griceite (LiF), under 2.5 GPa by DFT-r2SCAN -> a-axis length 3.942 Å, ρ 2.813 g/cm³, mean distance to the closest neighbouring atom 1.971 Å, minimum first-shell distance around F 1.971 Å, maximum first-shell bond length around fluorine 1.971 Å, volume change -2.775 %; vs expt.: LiF (Fm-3m) at ambient pressure: a = 4.017 Å; LiF (cubic, Fm-3m) at ambient pressure: density = 2.64 g/cm³ (298 K)
CuPt-type InGaAs₂, under biaxial strain of +1.2% in the (0001) plane by DFT-PBEsol -> a-axis length 4.205 Å, lattice parameter c 20.30 Å, ρ 5.360 g/cm³, mean distance to the closest neighbouring atom 2.510 Å, minimum first-shell distance around Ga 2.449 Å, maximum first-shell bond length around gallium 2.537 Å
ScTeCl, nanosheet by DFT-r2SCAN -> a-axis length 4.479 Å, mean distance to the closest neighbouring atom 2.453 Å, vertical distance between the top and bottom atoms 5.942 Å, minimum first-shell distance around Sc 2.264 Å, maximum first-shell bond length around scandium 2.264 Å
rhombohedral Zr₄CN₃ [R-3m] by DFT-PBEsol -> a-axis length 3.242 Å, lattice parameter c 31.72 Å, ρ 7.226 g/cm³, mean distance to the closest neighbouring atom 2.283 Å, minimum first-shell distance around C 2.290 Å, maximum first-shell bond length around carbon 2.290 Å
rhombohedral Y₂Sc₂InN₅ [R3m] by DFT-PBEsol -> a-axis length 3.314 Å, lattice parameter c 40.02 Å, ρ 5.921 g/cm³, mean distance to the closest neighbouring atom 2.314 Å
orthorhombic GeZr₂O₆ [Immm], under 4 GPa by DFT-PBEsol -> a-axis length 3.503 Å, lattice constant b 4.967 Å, lattice parameter c 10.50 Å, ρ 6.381 g/cm³, mean distance to the closest neighbouring atom 2.102 Å, mean bond length between the Ge site and its 8 nearest neighbours 2.090 Å
rhombohedral NbSSe [R3m], under biaxial strain of -0.8% in the (0001) plane by PBE+D3(BJ) -> a-axis length 3.333 Å, lattice parameter c 18.15 Å, ρ 5.819 g/cm³, mean distance to the closest neighbouring atom 2.500 Å, minimum first-shell distance around S 2.451 Å, maximum first-shell bond length around sulfur 2.451 Å
Sm2YCdZn4 [R-3m], -1% uniaxial strain along [0001] by DFT (LDA) -> a-axis length 4.864 Å, lattice parameter c 23.77 Å, ρ 7.810 g/cm³, mean distance to the closest neighbouring atom 2.925 Å, minimum first-shell distance around Y 2.980 Å, maximum first-shell bond length around yttrium 2.995 Å
orthorhombic ScVSi₂ [Pmc2₁], +3% uniaxial deformation along [001] by DFT-PBEsol -> a-axis length 3.607 Å, lattice constant b 5.000 Å, lattice parameter c 6.747 Å, ρ 4.151 g/cm³, mean distance to the closest neighbouring atom 2.479 Å, minimum first-shell distance around V 2.598 Å
orthorhombic W₂MoO₉ [Cmmm], -2% uniaxial deformation along [010] by DFT-PBEsol -> a-axis length 7.442 Å, lattice constant b 12.54 Å, lattice parameter c 3.806 Å, ρ 5.681 g/cm³, mean distance to the closest neighbouring atom 1.892 Å, minimum first-shell distance around O 1.878 Å
monoclinic Ti₅Nb₂NiSi₈ [Pm], under biaxial strain of +1% in the (001) plane by DFT-PBEsol -> a-axis length 4.962 Å, lattice constant b 3.640 Å, lattice parameter c 13.03 Å, ρ 5.023 g/cm³, mean distance to the closest neighbouring atom 2.438 Å, minimum first-shell distance around Nb 2.523 Å
rhombohedral NaLiNb₂O₆ [R3], -1.5% uniaxial deformation along [0001] by DFT-PBE -> a-axis length 5.412 Å, lattice parameter c 13.79 Å, ρ 4.439 g/cm³, mean distance to the closest neighbouring atom 1.963 Å, minimum first-shell distance around O 1.887 Å, maximum first-shell bond length around oxygen 1.889 Å
K2Si4O9 [P-1] by DFT-PBEsol -> a-axis length 4.968 Å, lattice constant b 8.397 Å, lattice parameter c 12.26 Å, ρ 2.307 g/cm³, mean distance to the closest neighbouring atom 1.750 Å, minimum first-shell distance around K 2.662 Å; vs expt.: K2Si4O9 (phase not stated): density = 2.335 g/cm³
trigonal Mo₂Se₃Te [P3m1], -1.5% uniaxial deformation along [11-20] by PBE+D3(BJ) -> a-axis length 3.326 Å, lattice parameter c 13.00 Å, ρ 7.486 g/cm³, mean distance to the closest neighbouring atom 2.554 Å, minimum first-shell distance around Te 2.697 Å, maximum first-shell bond length around tellurium 2.707 Å
triclinic TaVMoO₈ [P1] by DFT-r2SCAN -> a-axis length 3.735 Å, lattice constant b 3.957 Å, lattice parameter c 10.11 Å, ρ 5.157 g/cm³, mean distance to the closest neighbouring atom 1.779 Å
hexagonal VBC [P-6m2], under biaxial strain of +1.2% in the (11-20) plane by DFT (LDA) -> a-axis length 2.770 Å, lattice parameter c 3.375 Å, ρ 5.522 g/cm³, mean distance to the closest neighbouring atom 1.820 Å, minimum first-shell distance around B 1.588 Å, maximum first-shell bond length around boron 1.596 Å